monoclinic lithium copper pyrophosphate [C2/c]
functional: r2SCAN+U
average Bader charge of Li: 0.91 e
average Bader charge of Cu: 1.30 e
average Bader charge of P: 3.88 e
average Bader charge of O: -1.55 e

trigonal LiTi₃S₆ [P3̄m1]
functional: r2SCAN+rVV10
remark: metallic, and in good metals electrons carry most of the heat
bulk/shear modulus ratio: 1.42
longitudinal acoustic velocity: 5.48 km s⁻¹
sound velocity vT (shear mode): 3.30 km s⁻¹
Debye velocity: 3.65 km s⁻¹
Debye characteristic temperature: 417 K
minimum phonon thermal conductivity: 0.99 W/mK

triclinic Mn₅Fe(PO₄)₆ [P1]
functional: r2SCAN+U
closest P–O contact distance: 1.50 Å
closest Mn–O contact distance: 1.83 Å
closest Fe–O contact distance: 1.92 Å

tetragonal ordered SrAg₂In₁.₅Al₀.₅ [P4̄m2]
functional: r2SCAN
CIE 1976 lightness: 89
a* coordinate in CIELAB color space: -5
color parameter b*: 15
chroma C*: 16

tetragonal Ba₂AmZrO₆ [P4/mmm]
functional: r2SCAN
net spin moment: 0.00 μB per atom

monoclinic ordered Ba₀.₁₂₅Sr₀.₈₇₅MoO₃ [P2]
functional: r2SCAN+U
density: 6.10 g/cm³

orthorhombic La₃Mg₄Ir₄ [Immm], iridium-193 Mössbauer spectra
functional: r2SCAN
average isomer shift relative to Ir metal: 1.95 mm/s

tetragonal V₅Mn₄Pd [P4/mmm]
functional: r2SCAN
computed electronic band gap: 0.00 eV

monoclinic Co₂(SeO₃)Cl₂ [P2₁/m]
functional: r2SCAN+U+rVV10
O 2p orbital occupancy per atom: 4.9
centroid of the occupied O 2p PDOS (E_VBM = 0): -3.70 eV

monoclinic barium hexaselenohypodiphosphate [P2₁/c]
functional: r2SCAN
bandgap (r2SCAN, SOC not included): 2.56 eV

Ti3Ir2Sn3 [P-62m]
functional: r2SCAN
average Bader charge of Ti: 1.38 e
average Bader charge of Ir: -1.64 e
average Bader charge of Sn: -0.29 e

Ba2GdAg5Se6 [C2/m]
functional: r2SCAN+rVV10
splitting between the top valence band and the next same-spin band: 0.23 eV

tetragonal Eu₂Be₂GeO₇ [P4̄2₁m]
functional: r2SCAN
electron effective mass in the ab plane: 33 m0

cubic MgAuGa [F4̄3m]
functional: r2SCAN
wavelength at the reflectance minimum: 400 nm
dip reflectance: 19 %

hexagonal Nd₃CuGeSe₇ [P6₃]
functional: r2SCAN+rVV10
electron effective mass in the ab plane: 0.85 m0
me* along c: 0.44 m0

cubic Nd₃Sb₅O₁₂ [I4̄3m]
functional: r2SCAN
O 2p orbital occupancy per atom: 5.0
centroid of the occupied O 2p PDOS (E_VBM = 0): -2.70 eV